DyPS4 (No. 142), nickel substituting for dysprosium, position 8a, x/a = 0, y/b = 0.25, z/c = 0.38 by HSE06 (remark: 4f levels left out) => acceptor ionization energy (0/-) 0.79 eV, acceptor level (0/-) below E$_{c}$ 2.42 eV, double acceptor level (-/2-) above E$_{v}$ 2.28 eV, double acceptor level (-/2-) below E$_{c}$ 0.93 eV
2H-MoS$_{2}$ (No. 194), $\mathrm{Re_{Mo}}$–$\mathrm{Se_{S}}$ center by r2SCAN => donor level (+/0) above E$_{v}$ 0.80 eV, acceptor ionization energy (0/-) 1.12 eV